Computed values

| compound | space group | system | theory | remark | result |
|---|---|---|---|---|---|
| hydrogen-terminated silicon (110) with one Si-H bond per top-layer atom | - | etch step (*Si)(*SiH)SiH2 → the surface without it + SiH2(g) (SiH2 leaving; once the site has reacted with 1 H2), 1.25 nm² cell | RPBE//r2SCAN+rVV10 | r2SCAN+rVV10 missed its lab check on barriers; no saddle was found | activation energy 2.37 eV |
| initially clean Ru(0001) with 1.3 F atoms added per nm² | - | recoil ejection of F from the surface, kick along the outward normal to the F atom, which has 3 F-Ru bonds to the surface and is outermost, 0.76 nm² cell at 0 K | PBEsol on r2SCAN geometries | the same calculation in r2SCAN missed its lab check on differences between elements' cohesive energies | unrelaxed removal energy of neutral F (all atoms fixed) 4.53 eV |
| Ni2Al3 | P-3m1, no. 164 | complex formed by interstitial O and a missing Al atom, vacancy on the 2d Al site | LAK + defect scattering theory | not checked against measurements; only metastable, as the same atoms are lower as a pair | Tr(Δρ0)/(3c) (c → 0) 33.0 μΩ cm per at.% |
| the reaction Ir(Me-amd)(CO)2* → Ir(Me-amd)(CO)* + CO* on Ir(111) precovered with 15.5 Zn per nm² | - | 1.61 nm² cell, Me-amd: N,N'-dimethylacetamidinate | harmonic transition-state theory on RPBE//rev-vdW-DF2 | may be too fast, as any rise to the separated fragments isn't counted | base-10 logarithm of the reactive sticking coefficient at 300 °C -22.6 |
| thermal ALD TiSi2 from TiBr4 + Si3H8 (in that order) on Si/Ti-terminated C54-TiSi2(131), a < b < c convention | - | doses: 10 Pa for 2 s then 100 Pa for 10 s, with 5 s purges | a mean-field microkinetic model on RPBE//rev-vdW-DF2 (worse than guessing on published processes) | this model missed its lab check; some by-products' volatility is assumed; self-limited growth | net Si GPC at 300 °C 0.31 atoms/nm²; net Ti GPC at 300 °C 0.15 atoms/nm² |
| ScF3(100) at its fivefold site | - | ligand transfer F* + Sn(acac)2 → acac* + SnF(acac), which hands acac to a top Sc atom (originally bonded to 5 F), 1.62 nm² cell | rev-vdW-DF2//r2SCAN+rVV10 | r2SCAN+rVV10 missed its lab check on barriers; a higher saddle may lie on the way; a lower path may exist; the saddle covers only a later part of the step; the saddle covers only part of the step | reverse barrier from the adsorbed products 0.33 eV |
| hafnon (HfSiO4) | - | substitutional vanadium impurity at the Hf site, net spin 1 μB at charge 0 and 2 μB at charge -1 | HISS | such values missed their lab check | Franck–Condon relaxation energy in charge state 0 after a vertical transition from charge state -1 1.19 eV; Huang–Rhys S of the final charge state 0 after a vertical transition at the geometry of charge state -1 25; effective vibrational energy ħΩ of the charge 0 state along the 0/-1 configuration coordinate 41 meV; Franck–Condon relaxation energy in charge state -1 after a vertical transition from charge state 0 1.43 eV; Huang–Rhys S of the final charge state -1 after a vertical transition at the geometry of charge state 0 34; effective vibrational energy ħΩ of the charge -1 state along the 0/-1 configuration coordinate 36 meV |
| glassy In2O3 | - | In atom (bonded to 5 O; 3.17 Å from the defect) at interstitial H (charge -1; as a hydroxyl; nearest metals In at 2.5 Å, In at 2.7 Å, In at 2.9 Å, In at 2.9 Å and In at 3.1 Å) | LAK on r2SCAN geometries | such values missed their lab check, which had only other elements; a learned potential made the glass; the structure isn't a minimum in HSE06; it may ionize in a larger cell; metals trap two of the electrons, and in HSE06 such forms are almost never as stable as charge +1 | ¹¹⁵In quadrupolar coupling constant C_Q -100 MHz |
| bare rutile TiO2(110) | - | reaction H2 → H* + H* (dissociative adsorption), 1.15 nm² cell | ωB97M-V//r2SCAN+rVV10 | not checked against measurements; a product with both H on O may be much lower; sensitive to the slab's thickness | energy change on going from the separated reactants to the product 0.02 eV |
| the transition state of the gas-phase protolysis Rh(EtCp)(CO)2 + CH3CH2OH → Rh(CH3CH2O)(CO)2 + EtCpH | - | singlet path; EtCpH: 1-ethylcyclopentadiene | ωB97X-D3(BJ) | - | d(Rh–C) of the breaking bond 2.37 Å; Mayer bond order (MBO) of the Rh–C bond being broken 0.65; d(H–O) of the breaking bond 1.37 Å; Mayer bond order (MBO) of the H–O bond being broken 0.27; length of the forming Rh–O bond 2.03 Å; Mayer bond order (MBO) of the Rh–O bond being formed 0.46 |
| zinc-blende GaAs | F-43m, no. 216 | interstitial Cl, charge +1 | r2SCAN + T-matrix | not checked against measurements; the defect's scattering is probably a little low; a charged defect's resonance can depend on the cell's size; rough, as an atom is too loosely held to be harmonic | frequency of the lowest phonon-scattering resonance, sharp or broad, determined from scattering phase shifts 1.2 THz |
| alpha-quartz SiO2 | P3221 | Ga on Si's site next to S on O's site, charge 0, spin 1/2, about C1 symmetry, nucleus: S with 1 Si at 2.12 Å and 1 Ga at 2.34 Å, part of the defect and with the most spin | PBEsol on HSE06 geometries | - | ³³S quadrupolar coupling constant CQ -30.4 MHz; Voronoi spin population of the atom 0.736 electrons |